{"formula": "amorphous In-Ga-Zn oxide (In:Ga:Zn = 2:1:2)", "case": "O atom (bonded to 1 In, 1 Ga and 2 Zn at 1.82 to 2.17 Å), defect-free, quenched sample 1", "xc": "r²SCAN", "remark": "such values missed their lab check; a learned potential made the glass", "¹⁷O NMR quadrupolar coupling parameter C_Q [MHz]": -1.81, "asymmetry ηQ of the quadrupole coupling tensor": 0.51}